First-principles data

formula & case & theory & lowest Wiberg bond order from Cu to the ligand's carbonyl O & highest Wiberg bond order from Cu to the ligand's carbonyl O & Wiberg index W_Cu–OH \\
\hline
aqueous species Cu(C5H7O2)(OH)⁻ & T-shaped, singlet, ligand bound by 2 carbonyl O; ligand, in any protonation state: acetylacetonate & ωB97M-V/SMD//B3LYP-D4 with no outer waters & 0.06 & 0.20 & 0.28 \\